Calculated properties

La₃CoSn₇ (Amm2)
functional: r2SCAN meta-GGA
La 5d contribution to N(E_F) in states per eV per La atom: 0.39
La 4f contribution to N(E_F) in states per eV per La atom: 0.081
Co 3d contribution to N(E_F) in states per eV per Co atom: 0.71
Sn 5s contribution to N(E_F) in states per eV per Sn atom: 0.041
Sn 5p contribution to N(E_F) in states per eV per Sn atom: 0.25